At the GGA-PBEsol level, Sn substituting for Sb (Sn_Sb) (6-fold site) in a sheet of Bi2Sb2S3Se3 (sublattice concentration 1/12) (remark: doubtful) shows an ionization energy of 4.9 eV.